| crystal | case | method | remark | result |
|---|---|---|---|---|
| reaction Ir(MeCp)(cod)* + O* → Ir(cyclo[CCH2CH2CHCHCH2CH2CH])(MeCp)* + OH* on Ir(111) precovered with 5.0 O per nm² | 1.61 nm² cell, cod: 1,5-cyclooctadiene | rev-vdW-DF2 | this method missed its lab check on clean surfaces' barriers; the clean surface's cell may differ in width | ΔE$_{a}$,app (covered − clean), with gas-phase reference states 0.13 eV |
| m-zirconia | copper-for-zirconium substitution, net spin 2 μB at charge +1 and 1 μB at charge 0 | HSE06 + one-dimensional multiphonon theory | the same atoms are lower as another defect; the host also self-traps holes; from an extrapolated curve; such values missed their lab check badly, and real capture can be far faster | direct multiphonon hole capture cross-section at 150 K, charge state 0 3.8e-15 cm² |
| amorphous InGaZnO$_{4}$ with 6.9 × 10¹⁴ OH groups/cm² | reaction O-H* + GaCl3 → O-GaCl2* + HCl (first ligand exchange), 1.16 nm² cell | transition-state theory on rev-vdW-DF2//r²SCAN+rVV10 | r2SCAN+rVV10 missed its lab check on barriers; one patch of a glass that a learned potential made; the products lie above the transition state | log10 k for the surface reaction of the adsorbed reactant (k in s⁻¹, 100 °C) -2.5; log10 k for the surface reaction of the adsorbed reactant (k in s⁻¹, 200 °C) 0.7; log10 k for the surface reaction of the adsorbed reactant (k in s⁻¹, 300 °C) 2.8; log10 k for the surface reaction of the adsorbed reactant (k in s⁻¹, 400 °C) 4.2 |
| the reaction SiF4* → SiF3* + F* on Si-terminated tetragonal WSi2(112) precovered with 9.6 F per nm² | 1.24 nm² cell | harmonic transition-state theory on RPBE//rev-vdW-DF2 | the surface itself rearranges; the layer rearranges into a higher form than its reference, and a lower one may exist; an adsorbed state may be short-lived; may include a further rebuilding of the surface | lg(k$_{rev}$/s⁻¹) at 300 °C, site-normalised, unit coverages -0.2 |
| symmetric-dimer (2×1) reconstruction of bare diamond(100) | etch step XeF2(g) → F (on 1 C) + XeF (on 1 C) (XeF2 breaking its Xe-F bond), 1.01 nm² cell | transition-state theory on HSE06-D3(BJ)//r²SCAN+rVV10 | not checked against measurements; r2SCAN+rVV10's magnetism here may be an artefact | log10 of the reaction rate per free site in s⁻¹ from the gas phase at 1 Torr and 25 °C 2.9; log10 of the reaction rate per free site in s⁻¹ from the gas phase at 1 Torr and 250 °C 2.8; log10 of the reaction rate per free site in s⁻¹ from the gas phase at 1 Torr and 600 °C 3.0; log₁₀ of the surface reaction rate constant k (s⁻¹) from the adsorbed state at 25 °C 8.5; log₁₀ of the surface reaction rate constant k (s⁻¹) from the adsorbed state at 250 °C 10.4; log₁₀ of the surface reaction rate constant k (s⁻¹) from the adsorbed state at 600 °C 11.4 |
| Co_Ru defect at the Σ9 (221)[1$\bar{1}$0] symmetric tilt GB in CsCl-type RuAl | 3.75 solute atoms per nm² | LDA + Landauer transport | the same calculation in r2SCAN missed its lab check on pure metals' clean boundaries; the functionals differ widely on the added resistance; what a magnetic solute adds depends strongly on the functional; the functionals differ on the solute's moment; may not be converged | RA_↑ 2.13 fΩ m²; RA_↓ 1.68 fΩ m² |
| aqueous In-P scission with OH⁻ as the etching species (In(OH)$_{2}$(H$_{2}$O)-PH$_{2}$ cluster for InP) | no further explicit waters, etchant at 1 mol/L, hydrolysis | r²SCAN-D4/SMD//B3LYP-D4 | this method missed its lab check; the change with temperature is unreliable; the metal has fewer neighbors than in many solids, so may react far more easily than its film; the metal may hold too few waters; with so few waters the barrier may be far off; ωB97M-V's barriers on metals are below measured ones | log10 k (Eyring, per bond, k in s⁻¹, 80 °C, 1 M etchant) -1.9 |
| the reactant complex of the gas-phase ligand exchange RuF5 + SiH(CH3)3 → RuHF4 + SiF(CH3)3 | quartet | r²SCAN-D4//ωB97X-D3(BJ) | not checked against measurements | ΔH_298 with respect to the isolated reactants -128.2 kJ/mol |
| wurtzite aluminum nitride | pair made of a zirconium-for-aluminum substitution and a carbon-for-nitrogen substitution, charge +1, spin 1/2, about C3v symmetry, nucleus: N with 4 Al at 1.89 to 1.90 Å, 2.94 Å from the atom with the most spin, mean of 3 alike | r²SCAN on HSE06 geometries | in a test radical the isotropic part was over 25% off the all-electron value | isotropic ¹⁴N hfcc 6.32 MHz; nitrogen-14 anisotropic hyperfine parameter (A∥ − a)/2 3.08 MHz |
| the reactant complex of the gas-phase abstraction Ta(CH3O)5 + Cl → Ta(CH3O)4(HCHO) + HCl | doublet | ωB97X-D3(BJ) | - | S − S(separated reactants) at 298 K and 1 bar -122.2 J/(mol K); Ta–Cl distance for the extra bond between the two reactants 2.44 Å; Ta-Cl MBO (additional reactant–reactant bond) 0.86; overall charge on the first reactant's atoms by Hirshfeld (stockholder) partitioning 0.27 e; summed atomic spin populations Σρ_spin of the reactant 1 fragment 0.96 |
| the reaction CH2CCHCCH2* → CH2CCHCCH* + H* on Al/Cu-terminated η2-CuAl(001) (axes b < c < a) | - | RPBE//rev-vdW-DF2 | not checked against measurements | reaction energy with each species adsorbed separately 0.64 eV |
| O on N's site with added H near the interface of Si3N4 on the polar faces of GaN | 1.4 Å into the GaN from interface 1, the Ga face, (0001), of GaN against Si3N4 | hybrid DFT (HSE06) | one site in one model; its depth differs with its charge; this method missed its lab check | (+2/0) charge transition level above the VBM of GaN 2.69 eV |
| clean (100) surface of silicon with p(2×2) ordering of buckled dimers | surface Si atom (bonded to 3 Si, and to Si of the adsorbate; 0.4 Å below the adsorbate-free surface's top heavy atom) beside intact adsorbed SiH2(NEt2)2, coverage 0.42 per nm² | r²SCAN on r²SCAN+rVV10 geometries | partly dissociated, with a bond stretched by over 18%; at best metastable, as a reacted form is lower | atoms-in-molecules (AIM) charge on Si in the ground state -0.11 e; atoms-in-molecules (AIM) charge on Si with the core vacancy present and its charge counted -1.46 e |
| Ru(0001), with a quarter layer of O in hcp hollows (2×2) | Si atom (bonded to 3 O and C) of intact adsorbed Si(nPr)(OMe)3, coverage 0.57 per nm² | r²SCAN on r²SCAN+rVV10 geometries | - | atoms-in-molecules (AIM) charge on Si in the ground state 3.07 e; atoms-in-molecules (AIM) charge on Si with the core vacancy present and its charge counted 2.87 e; change in adsorbate Bader electron population from the ground state to the core-hole state (overestimates electron transfer) 0.32 |
| the reaction Rh(chd)* → Rh* + chd* on Rh(100) | chd: 1,3-cyclohexadiene | harmonic transition-state theory on r²SCAN+rVV10//rev-vdW-DF2 | the same calculation in rev-vdW-DF2 missed its lab check on barriers; the barrier may be far too high, as the path may not begin at the reactant's lowest pose; DFT didn't follow the whole path | log₁₀ of the forward rate constant k$_{f}$ (s⁻¹) at 200 °C -4.2; log₁₀ of the forward rate constant k$_{f}$ (s⁻¹) at 300 °C -1.1; log₁₀ of the forward rate constant k$_{f}$ (s⁻¹) at 400 °C 1.1; lg(k$_{rev}$/s⁻¹) at 300 °C, site-normalised, unit coverages -2.2 |
| bilayer of GaSe-type GaInSe2 (Se-Ga-In-Se from the bottom) in AbbA BccB stacking | sites lettered from the bottom, anions in capitals | rev-vdW-DF2 with spin-orbit coupling | not checked against measurements | VBM relative to the vacuum level above (at 0.19 of the way from Γ to K) -5.910 eV; projected weight of the highest-energy valence band state on layer 1 from the bottom 37 %; projected weight of the highest-energy valence band state on layer 2 from the bottom 63 %; CBM energy at the Γ point referenced to the top-surface vacuum level -5.018 eV; contribution of layer 1 from the bottom to the conduction band minimum 60 %; contribution of layer 2 from the bottom to the conduction band minimum 40 % |
| amorphous In-Ga-Zn oxide (In:Ga:Zn = 1:3:6) | O atom (bonded to 1 Ga and 2 Zn; to 1 In, 1 Ga and 2 Zn without the defect; 3.07 Å from the defect) at an O vacancy holding one H (charge +1; as H on metal; the missing O was bonded to 1 In, 1 Ga and 2 Zn; nearest metals Zn at 1.9 Å, Zn at 2.0 Å, Ga at 2.4 Å, In at 2.4 Å and Zn at 2.9 Å) | HSE06 on r²SCAN geometries | such values missed their lab check; a learned potential made the glass | ¹⁷O quadrupole coupling C_Q (eQV_zz/h) 5.30 MHz |
| SiH$_{3}$N(CH$_{3}$)$_{2}$/TaSi$_{2}$(10$\bar{1}$2) (Si termination, CH$_{3}$O precoverage 7.9 nm⁻²) | 1.53 nm² cell | RPBE//rev-vdW-DF2 | the same calculation in rev-vdW-DF2 missed its lab check on clean surfaces; the surface itself rearranges; the layer rearranges into a lower form than its reference; an adsorbed state may be short-lived; it may split as it lands; the layer has a lower arrangement that the search missed; the search may have missed a lower arrangement of the layer; may include a further rebuilding of the surface | energy of adsorption (negative = exothermic) 0.17 eV |
| hydroxylated α-Al$_{2}$O$_{3}$(0001) surface with 5.1 terminal and 5.1 bridging OH groups per nm² | B atom (in BCl2; bonded to 2 Cl, and to 2 O of the surface) of reacted BCl3 (split into BCl2 (on O) and Cl (on Al)), coverage 0.73 per nm² | HSE06 ΔSCF on r²SCAN+rVV10 geometries | its lab check passed, but had no case like this; other products may be lower | B 1s binding energy (referenced to the vacuum level of the adsorbate-free surface, calibrated to one measured line) 198.75 eV |
| amorphous phase of In-Ga-Zn-O with 1:4:1 cation stoichiometry | In atom (with a share of the trapped electrons; neighbours O at 2.17, 2.19, 2.29 and 2.32 Å; nearest metal Zn at 2.57 Å; 4.3 Å from the defect) at interstitial H (charge -1; as a hydroxyl; nearest metals Zn at 2.3 Å, Ga at 2.3 Å, In at 2.5 Å, Ga at 2.8 Å and Ga at 3.0 Å) | LAK on r²SCAN geometries | such values missed their lab check, which had only other elements; a learned potential made the glass; metals trap two of the electrons, and in HSE06 such forms are almost never as stable as charge +1 | quadrupole coupling constant C_Q of ¹¹⁵In 393 MHz; EFG tensor asymmetry 0.36 |
| a-Al$_{2}$O$_{3}$/a-In$_{3}$GaZn$_{2}$O$_{8}$ stack | Zn atom (bonded to 3 O at 1.99 to 2.12 Å and 1 Zn at 2.48 Å; 2.0 Å from the defect's centre; 7.3 Å into the amorphous In3GaZn2O8 from the other interface) at an O vacancy (charge 0; 6.8 Å into the amorphous In3GaZn2O8 from the interface) in a stack | r²SCAN ΔSCF on HSE06 geometries | atoms' shifts narrowly missed their lab check; one small model of the interface; includes a wider rearrangement of the stack; atoms move off their sites | ΔBE(Zn 2p) vs. the interior mean of defect-free amorphous In$_{3}$GaZn$_{2}$O$_{8}$ -0.25 eV |
| amorphous In-Ga-Zn oxide (In:Ga:Zn = 4:1:1) | In atom (bonded to 4 O; to 5 O without the defect; 2.51 Å from the defect) at an O vacancy holding one H (charge +1; as H on metal; the missing O was bonded to 4 In; nearest metals In at 2.1 Å, In at 2.3 Å, In at 2.5 Å, In at 2.6 Å and Ga at 3.3 Å) | HSE06 on r²SCAN geometries | such values missed their lab check, which had only other elements; a learned potential made the glass | quadrupole coupling constant C_Q of ¹¹⁵In -277 MHz |
| amorphous oxide of In and Zn in the atomic ratio 2:1 | In atom (bonded to 6 O; 3.37 Å from the defect) at interstitial H (charge -1; as H on metal; nearest metals In at 1.8 Å, In at 2.0 Å, Zn at 2.9 Å, Zn at 3.1 Å and In at 3.4 Å) | LAK on r²SCAN geometries | such values missed their lab check, which had only other elements; a learned potential made the glass; usually not the lowest form at this charge | quadrupole coupling constant C_Q of ¹¹⁵In 93 MHz |
| As dangling bond with three Ga back bonds close to the interface of HfO$_{2}$ on (110) GaAs | 1.2 Å into the GaAs from interface 2, the lower (110) face of GaAs against HfO2, total charge 0, reaction: As• + H2O → As-OH + H | DFT (r2SCAN) | one path at one site in one model; the released atom ends up bonded, not free; an end point may not be fully relaxed; the end is hardly a minimum; the climb out of an intermediate well exceeds this barrier; more than one step, with one saddle converged; not checked against measurements | reverse barrier 0.00 eV |
| amorphous phase of In-Ga-Zn-O with 1:3:2 cation stoichiometry | Ga atom (bonded to 5 O; to 4 O without the defect; 2.92 Å from the defect) at an O vacancy (charge +2; the missing O was bonded to 2 Ga and 1 Zn; nearest metals Ga at 2.0 Å, Zn at 2.2 Å, Ga at 2.2 Å, Ga at 2.9 Å and Ga at 2.9 Å) | DFT (r2SCAN) | not checked against measurements; a learned potential made the glass; without the cell's charged background, about 0.2 eV higher per unit of positive charge; with the core hole its sign may differ | Ga 1s binding energy shift in the initial-state approximation, relative to the Ga mean in the pristine film 0.46 eV; initial-state Ga 1s core-level binding energy shift relative to the same atom in the defect-free structure 0.39 eV |
| hexagonal lanthanum oxide | iron-for-lanthanum substitution, charge +2, spin 7/2, about Cs symmetry | hybrid DFT (HSE06) | - | total spin-up minus spin-down population of the Fe atoms 4.19 electrons; total spin-up minus spin-down population of the La atoms 0.01 electrons; total spin-up minus spin-down population of the O atoms 2.79 electrons |
| Mo(110)/double-layer graphene coincidence interface containing Ta | substituting for Mo 1.1 Å from the interface plane, one solute atom per 1.12 nm², matched at 16:22 surface cells, rotated by 6.2°, graphene strained by -0.1% and -2.6% | r²SCAN+rVV10 | not checked against measurements; an idealized interface, with no sites tried inside the graphene | segregation energy ΔE$_{seg}$ from a bulk Mo substitutional site (negative if bound) -0.07 eV |
| Ge(110) bearing one H per top Ge atom, following adsorption of 1.5 H per nm² | 1.36 nm² cell | rev-vdW-DF2//r²SCAN+rVV10 | a rebuilt layer, which a real surface needn't reach; r2SCAN+rVV10 missed its lab check on level shifts | E$_{vac}$(modified) − E$_{vac}$(unmodified), each relative to the potential deep in the slab 0.04 eV |
| amorphous phase of In-Ga-Zn-O with 1:1:2 cation stoichiometry | Zn atom (bonded to 4 O; 3.59 Å from the defect) at an O vacancy (charge 0; the missing O was bonded to 1 In, 1 Ga and 2 Zn; nearest metals Zn at 1.8 Å, In at 1.9 Å, Zn at 1.9 Å, Ga at 2.5 Å and Zn at 3.4 Å) | LAK on r²SCAN geometries | such values missed their lab check; a learned potential made the glass | ⁶⁷Zn NQCC (C_Q) 19.8 MHz |
| gaseous Tm(C17H29)2(BH4) (C17H29 has SMILES CC(C)(C)c1cc(C(C)(C)C)[c-](C(C)(C)C)c1) | from the crystal with space group C2/c, 2 formula units per primitive cell | rev-vdW-DF2 | - | net dipole moment 3.66 D; average thulium–carbon bond length 2.636 Å; average thulium–boron bond length 2.626 Å |
| SiO$_{2}$(101) (α-cristobalite, 4.9 single silanols/nm²) | reaction O-Ta(OEt)4* + H2O → O-Ta(OH)(OEt)3* + EtOH (co-reactant's ligand exchange; following O-H* + Ta(OEt)5 → O-Ta(OEt)4* + EtOH; the grafted Ta is bonded to one O and one OH of the surface), 1.63 nm² cell | transition-state theory on HSE06-D3(BJ)//r²SCAN+rVV10 | r2SCAN+rVV10 missed its lab check on barriers; the products lie above the transition state | log10 k for the surface reaction of the adsorbed reactant (k in s⁻¹, 100 °C) 9.8; log10 k for the surface reaction of the adsorbed reactant (k in s⁻¹, 200 °C) 10.3; log10 k for the surface reaction of the adsorbed reactant (k in s⁻¹, 300 °C) 10.6; log10 k for the surface reaction of the adsorbed reactant (k in s⁻¹, 400 °C) 10.9 |
| Hf$_{0.25}$Zr$_{0.75}$O$_{2}$, tetragonal, S.G. P42/nmc, 3.12% of cation sites occupied by Ti | stress-free, one quasi-random Zr24Hf7TiO64 cell | r²SCAN+rVV10 | not checked against measurements | mean electronic dielectric constant 5.06 |